We ran DFT-r2SCAN on an added carbon atom in amorphous W₆₄B₂₀N₁₆ (mean over cells, at the most stable site) (remark: a most stable site has a host atom moved to another place, and a lower one may have been missed; a learned potential made the glass) and found that its distance from C to the nearest host atom is 1.94 angstrom and its nearest-neighbour count of C is 6.